DFT results

We ran ωB97X-D3(BJ) on the reaction of Ta(CH₃)₃Cl₂ with HBr to form Ta(CH₃)₂BrCl₂ and CH₄ in the gas phase and found that its molar reaction entropy ΔrS at T = 298 K and p = 1 bar is -8.4 J/(mol K) and its zero-point energy correction to the reaction enthalpy is 12.7 kJ/mol.
When the reaction Si-OH + HBr → Si-Br + H2O of one molecule with one Si-OH bond in amorphous SiO₂ containing one OH for every six silicon atoms (simulated as Si₃₆O₇₅H₆) (at one 1.62 Å bond picked for a low product, with the attacked Si bonded to 4 O, and the leaving O to 1 H and 1 Si at an angle of 118° to the bond, with the molecule beside it, before it reacts) is calculated with r²SCAN+rVV10 (remark: the glass is a bond-switching model), the leaving-group distance d(Si–O_lg) at the attacked Si is 1.63 Å, the d(Si–Br) between the attacked atom and the Br from the molecule is 4.81 Å, the Br–H distance (Br from the molecule, H the transferred atom) is 1.44 Å and the O···H distance (leaving atom to transferred atom) is 1.93 Å.
We ran HSE06 ΔSCF on r²SCAN+rVV10 geometries on a surface Zn atom (bonded to 3 O, and to N of the adsorbate; 1.1 Å below the adsorbate-free surface's top heavy atom) beside the adsorbed product of the step O-Sn(NMe2)3* + H2O → O-Sn(NMe2)2(OH)* + HNMe2 (earlier: Sn(NMe2)4 binds at O-H and loses NMe2 as HNMe2) on hydroxylated w-ZnO(0001) with a bridging OH coverage of 5.6 nm⁻² (surface coverage 0.92 nm⁻²) (remark: its lab check passed, but had no case like this; the slab has an unscreened polarization field; the slab's own field lowers the top's lines by roughly 0.2 eV against the substrate's; the product may have lower forms) and found that its ΔEB(Zn 2p3/2) relative to the substrate line is 0.32 eV.
When a surface Mo atom (bonded to 10 Mo, and to O and Ti of the adsorbate; 0.1 Å above the adsorbate-free surface's top heavy atom; one of 2 alike) beside intact adsorbed Ti(OMe)4 on clean Mo(110) (surface coverage 0.89 nm⁻²) is calculated with r²SCAN on r²SCAN+rVV10 geometries, the Bader effective charge of molybdenum in the ground state is 0.17 e and the Q_Bader of Mo (final state, incl. core-hole charge) is -0.27 e.
When an N atom (in C8H24N4Ta; bonded to 2 C and Ta; N-C 1.45 to 1.46 Å, N-Ta 2.02 Å) of the adsorbed product of the step Ta(NMe2)5 → Ta(NMe2)4* + NMe2* on bare (-111) surface of monoclinic HfO₂ (surface coverage 0.76 nm⁻²) is calculated with r²SCAN ΔSCF on r²SCAN+rVV10 geometries (remark: its lab check passed, but had no case like this; the product may have lower forms), the N 1s core ionization energy (relative to the vacuum level of the surface with no adsorbate, calibrated using one experimental peak) is 403.27 eV.
When a C atom (in C6H18N3Zr; bonded to 3 H and N; one of 6 alike) of the adsorbed product of the step O-H* + Zr(NMe2)4 → O-Zr(NMe2)3* + HNMe2 on hydroxylated monoclinic ZrO2(-111), with 4.5 bridging OH per nm² (coverage 0.75 per nm²) is calculated with PBEsol ΔSCF on r²SCAN+rVV10 geometries (remark: not checked against measurements; the product may have lower forms), the C 1s core-level binding-energy shift relative to C bonded to 3 H and N in gaseous Zr(NMe2)4, averaged over 8 such atoms is -0.81 eV.
We ran PBEsol on rescaled r²SCAN geometries on (111) cleavage through a layer of substitutional Ti on Rh sites in Rh in Fm-3m, #225 (Γ_Ti = 4.0 nm⁻² (1 per 4 primitive 2D cells), cell charge q = 0, cleaved between atomic planes spaced by 2.19 Å) (remark: the same calculation in r2SCAN missed its lab check; may be of another magnetic state) and found that its segregation energy per Ti atom from the bulk to the relaxed fracture surface (negative for an embrittler) is 0.26 eV and its change in relaxed work of separation ΔW_sep/W_sep,0 relative to the pure crystal is 3.5 %.
When the Bi–vacancy pair in diamond-cubic Ge (most stable geometry for each charge state) is calculated with r2SCAN meta-GGA, the Ω_rel for q = -2 with EF at the valence-band maximum is -3.6 Å3, the relaxation volume (charge state -2, electron reservoir at the CBM) is -18.5 Å3, the minimum dE_f/dε over defect orientations for biaxial tensile strain in the (001) plane, q = -2, EF at the VBM is 1 meV/%, the largest (most positive) strain derivative of the formation energy among defect orientations, (001) biaxial tension, charge state -2, Fermi level at the valence band maximum is 31 meV/%, the strain derivative of the defect formation energy for uniaxial stress along [110] (tensile strain positive), charge state -2, EF at the VBM, minimum over defect orientations is -36 meV/% and the max ∂E_form/∂ε for [110] uniaxial stress, tension positive, maximum taken over orientations, charge state q = -2, εF = VBM is 37 meV/%.
When dissolved Be in TiSi2 in Fddd (rich limits set by the pure elements or spontaneous vacancies, ignoring other compounds) is calculated with PBEsol on r²SCAN geometries (remark: the same calculation in r2SCAN missed its lab check), the equilibrium Ea for Si-vacancy-assisted diffusion from the ground-state site, Ti-rich is 2.58 eV and the equilibrium activation energy for diffusion by the Si vacancy mechanism, relative to its most stable site (Si-rich limit) is 3.94 eV.
When a Be-for-Si substitution adjacent to a Sc-for-Si substitution in 4H-CSi (4H, charge state -2, S = 1/2, hexagonal and quasi-cubic Si sites, approximately Cs symmetry) is calculated with PBEsol on HSE06 geometries, the summed spin population Σρ(Be) is 0.01 electrons, the summed spin population Σρ(C) is 0.82 electrons, the summed spin population Σρ(Sc) is 0.10 electrons and the summed spin population Σρ(Si) is 0.06 electrons.
We ran r²SCAN+rVV10 on rescaled r²SCAN geometries on interstitial Cl in Mo₃Si in Pm-3n, #223 (additional low-energy Cl_i geometry, neighbours Si ×1 and Mo ×3, nearest pristine-lattice Si site at 1.39 Å) (remark: not checked against measurements) and found that its ΔE without ZPE vs. the lowest-energy r2SCAN site (Cl next to 1 Si and 3 Mo) is 0.07 eV.
When C on As's site next to Sn on Ga's site in zinc-blende GaAs in F-43m (charge 0, atom: Sn with 1 C at 2.21 Å and 3 As at 2.64 Å, part of the defect) is calculated with r²SCAN ΔSCF (remark: such values missed their lab check, which had only other elements; one k-point can split like atoms by about 0.3 eV), the Sn 3d core-level binding energy shift relative to substitutional Sn on the Ga site in charge state +1 is -0.28 eV, the initial-state component of the Sn 3d XPS chemical shift, referenced to tin substituting for gallium in the +1 charge state is -0.33 eV and the Sn 3d XPS shift due to final-state effects (referenced to tin substituting for gallium in the +1 charge state) is 0.05 eV.
We ran HSE06 on r²SCAN geometries on an O atom (bonded to 2 Ga; to 3 Ga without the defect; 1.44 Å from the defect) at an O vacancy holding two H (charge +2; as one H on metal and a hydroxyl; the missing O was bonded to 3 Ga; nearest metals Ga at 1.8 Å, Ga at 1.8 Å, Ga at 2.3 Å, Ga at 2.9 Å and Ga at 3.3 Å) in Ga₂O₃ (amorphous) (remark: such values missed their lab check; a learned potential made the glass) and found that its oxygen-17 quadrupolar coupling C_Q is -5.46 MHz.
When an isolated Hf adatom at a close-packed step edge of Au(100) is calculated with r²SCAN+rVV10 (remark: this method missed its lab check on metal adatoms; one such structure, met by chance), the E_ads relative to the isolated atom, incorporated or surface-restructured configuration is -8.445 eV.
When a Zn atom (neighbours O at 1.87, 1.92 and 1.98 Å; nearest metal In at 2.68 Å; 2.61 Å from the defect) at an O vacancy holding one H (charge 0; as H on metal; the missing O was bonded to 2 In, 1 Ga and 1 Zn; nearest metals Ga at 1.8 Å, In at 2.0 Å, In at 2.5 Å, Zn at 2.6 Å and In at 3.2 Å) in low-density a-InGaZnO₄ (ρ = 5.53 g/cm³) is calculated with r2SCAN meta-GGA (remark: a learned potential made the glass; this form is never the stable one in HSE06), the local s spin magnetization inside the PAW sphere is 0.018 electrons, the p-electron spin moment of the atom within its PAW sphere is 0.041 electrons and the net spin of d character in the atom's projector augmented-wave sphere is 0.023 electrons.
When an In atom (bonded to 4 O and 1 H; to 6 O without the defect; 1.97 Å from the defect) at an O vacancy holding two H (charge 0; as two H on metals; the missing O was bonded to 1 In, 2 Ga and 1 Zn; nearest metals Ga at 1.7 Å, Zn at 1.8 Å, In at 2.2 Å, Ga at 3.1 Å and In at 3.7 Å) in non-crystalline In–Ga–Zn oxide with [In]:[Ga]:[Zn] = 2:1:1 is calculated with r2SCAN meta-GGA (remark: such values missed their lab check, which had only other elements; a learned potential made the glass), the ¹¹⁵In quadrupole coupling C_Q (eQV_zz/h) is 208 MHz and the quadrupole asymmetry parameter η is 0.51.
We ran PBEsol on HSE06 geometries on a Hf-for-Al substitution adjacent to a N-for-O substitution in theta-Al₂O₃ (charge -1, spin 1/2, on the Al site with 6 O at a mean 1.93 Å and the O site with 4 Al at a mean 1.93 Å, about Cs symmetry, nucleus: Al with 4 O at 1.75 to 1.80 Å, 2.98 Å from the atom with the most spin, mean of 2 alike) and found that its ²⁷Al nuclear quadrupole coupling constant (NQCC) is -5.42 MHz and its integrated spin magnetization in the atom's Voronoi volume is 0.111 electrons.
We ran TASK on an ordinary Ge–Ge bond in the vicinity of the interface of nitrided GeO₂ with (001) germanium (d_int = 1.1 Å (in Ge, from interface #2)) (remark: one site in one model; one charge is only metastable; the same calculation in HSE06 missed its lab check) and found that its thermodynamic transition level ε(+2/0) relative to the Ge valence band maximum is -0.94 eV.
When B out-diffusion at the Al-terminated γ-TiAl(110) surface (indices of the four-atom cell, 1.5 B atoms/nm², from its most stable site up to 2.15 Å deep to that on the surface) is calculated with rev-vdW-DF2 + harmonic transition-state theory (remark: not checked against measurements), the log₁₀[k(200 °C)/s⁻¹] is -5.1, the log₁₀[k(300 °C)/s⁻¹] is -1.9 and the log₁₀[k(400 °C)/s⁻¹] is 0.4.
We ran r2SCAN meta-GGA on an added Bi atom in a-ZrB₂ (inserted into the largest voids, then relaxed, average over sites) (remark: this method missed its lab check; a learned potential made the glass; some hops end in hardly any well; single hops understate the barrier to diffusion) and found that its energy barrier of the most facile single hop is 3.31 eV and its dissolution energy at the saddle point of the lowest-barrier hop, relative to bulk Bi is 6.41 eV.
When the reactant complex of the gas-phase reaction Hf(CH3O)(MeCp)2(CH3) + Si(O)(OSiH3)2 → Hf(OSi(OCH3)(OSiH3)2)(MeCp)2(CH3) (singlet; second reactant: a molecular model of a silanone, which is an Si=O; surface modeled: silica) is calculated with PBE0-D3(BJ)//ωB97X-D3(BJ) (remark: not checked against measurements), the H_rel (298 K, separated reactants as zero) is -187.8 kJ/mol.
We ran RPBE on rescaled r²SCAN geometries on a freestanding NW (wire axis ∥ [100], D = 0.94 nm) of Al₃Zr in I4/mmm, #139 (D0_23, 16-atom axial repeat (Al₁₂Zr₄)) (remark: its moments gain little, and may vanish with more k-points) and found that its electronic density of states at the Fermi energy, N(EF) is 0.930 states/(eV atom).
When an O atom (bonded to 1 Al at 1.74 Å and 1 Zr at 1.89 Å with an angle of 126°; bonded to the added Al; 0.5 Å into the orthorhombic Hf0.5Zr0.5O2 from the interface) at an O vacancy with 2 Al in place of Hf and Zr beside it (charge -2; 1.0 Å into the orthorhombic Hf0.5Zr0.5O2 from the interface) in a stack of orthorhombic Hf₀.₅Zr₀.₅O₂(100) slab supported on non-crystalline SiO₂ is calculated with PBEsol ΔSCF on HSE06 geometries (remark: atoms' shifts narrowly missed their lab check; one small model of the interface; the alloy is an ordered stand-in), the O 1s core-level shift (CLS) referenced to the same atom in the defect-free cell is -0.56 eV, the initial-state contribution to the O 1s core-level shift relative to the same atom without the defect is -0.91 eV and the core-hole screening contribution to the O 1s shift with respect to the same atom in the absence of the defect is 0.35 eV.
When Ni₃Sn₄ in C2/m, #12 ((110) single crystal, transport along [001], fully diffuse surface scattering (p = 0)) is calculated with r²SCAN + a Boltzmann size-effect model (remark: not checked against measurements; its bulk resistivity comes from a calculation that missed its lab check), the 295 K resistivity of a square nanowire, 5 nm × 5 nm cross-section is 33.8 μΩ-cm, the 295 K resistivity of a square nanowire, 10 nm × 10 nm cross-section is 24.4 μΩ-cm and the 295 K resistivity of a square nanowire, 20 nm × 20 nm cross-section is 19.4 μΩ-cm.